Computed values

1. gas-phase dissociative electron attachment e⁻ + InCl2(hfac) → InCl2⁻ + hfac, hfac: hexafluoroacetylacetonato: r²SCAN-D4//ωB97X-D3(BJ) (remark: not checked against measurements) thermochemical threshold Eth(0 K) 0.48 eV
2. gas-phase dissociative electron attachment e⁻ + MnCp(NH2) → MnCp⁻ + NH2: CCSD(T)//ωB97X-D3(BJ) (remark: not checked against measurements) thermochemical threshold Eth(0 K) 2.67 eV
3. gas-phase dissociative ionization e⁻ + PtCl2(tmeda) → PtCl2 + tmeda⁺ + 2 e⁻, tmeda: tetramethylethylenediamine: r²SCAN-D4//ωB97X-D3(BJ) (remark: not checked against measurements) thermochemical threshold Eth(0 K) 9.70 eV
4. the gas-phase dissociative ionization e⁻ + B(CF3)2 → B(CF3)⁺ + CF3 + 2 e⁻: CCSD(T)//ωB97X-D3(BJ) (remark: not checked against measurements) thermochemical threshold Eth(0 K) 13.40 eV
5. the gas-phase dissociative ionization e⁻ + Pt(CO)3(CNMe) → Pt(CO)2(CNMe) + CO⁺ + 2 e⁻, CNMe: methyl isocyanide: B2GP-PLYP-D3(BJ)//ωB97X-D3(BJ) (remark: not checked against measurements) thermochemical threshold Eth(0 K) 14.75 eV
6. gas-phase ion-pair formation e⁻ + Ge(OH)(iPr-amd) → Ge(OH)⁺ + iPr-amd⁻ + e⁻, iPr-amd: N,N'-diisopropylacetamidinato: r²SCAN-D4//ωB97X-D3(BJ) (remark: not checked against measurements) thermochemical threshold Eth(0 K) 8.79 eV
7. the gas-phase dissociative ionization e⁻ + Pt(OH)(Me-amd) → Pt(Me-amd) + OH⁺ + 2 e⁻, Me-amd: N,N'-dimethylacetamidinato: ωB97M-V//ωB97X-D3(BJ) (remark: not checked against measurements) thermochemical threshold Eth(0 K) 17.08 eV
8. the gas-phase dissociative ionization e⁻ + AsH2(hmds) → AsH(hmds)⁺ + H + 2 e⁻, hmds: bis(trimethylsilyl)amido: r²SCAN-D4//ωB97X-D3(BJ) (remark: not checked against measurements) thermochemical threshold Eth(0 K) 9.42 eV
9. gas-phase dissociative ionization e⁻ + ZrH(vinyl)3 → ZrH(vinyl)2 + C2H3⁺ + 2 e⁻: ωB97M-V//ωB97X-D3(BJ) (remark: not checked against measurements) thermochemical threshold Eth(0 K) 11.90 eV
10. gas-phase dissociative electron attachment e⁻ + MoCl(NCMe)2 → Mo(NCMe)2 + Cl⁻, NCMe: acetonitrile: r²SCAN-D4//ωB97X-D3(BJ) (remark: not checked against measurements) thermochemical threshold Eth(0 K) 1.17 eV
11. gas-phase ion-pair formation e⁻ + MoO2(NH2)(iPr-amd) → MoO(NH2)(iPr-amd)⁺ + O⁻ + e⁻, iPr-amd: N,N'-diisopropylacetamidinato: r²SCAN-D4//ωB97X-D3(BJ) (remark: not checked against measurements) thermochemical threshold Eth(0 K) 10.28 eV
12. gas-phase dissociative electron attachment e⁻ + Pd(NH2)(acac) → Pd(acac) + NH2⁻, acac: acetylacetonato: PBE0-D3(BJ)//ωB97X-D3(BJ) (remark: not checked against measurements) thermochemical threshold Eth(0 K) 1.60 eV
13. gas-phase dissociative electron attachment e⁻ + Nb(O)HEt2 → NbHEt2⁻ (rearranged) + O: CCSD(T)//ωB97X-D3(BJ) (remark: not checked against measurements; some of this molecule's thresholds have a large triples correction) thermochemical threshold Eth(0 K) 7.44 eV
14. gas-phase ion-pair formation e⁻ + GeCl3(NHMe) → GeCl2(NHMe)⁺ + Cl⁻ + e⁻: CCSD(T)//ωB97X-D3(BJ) (remark: not checked against measurements) thermochemical threshold Eth(0 K) 7.78 eV
15. gas-phase ion-pair formation e⁻ + Ti(NHMe)(NMe2)3 → Ti(NHMe)(NMe2)2⁺ + NMe2⁻ + e⁻: B2GP-PLYP-D3(BJ)//ωB97X-D3(BJ) (remark: not checked against measurements) thermochemical threshold Eth(0 K) 8.54 eV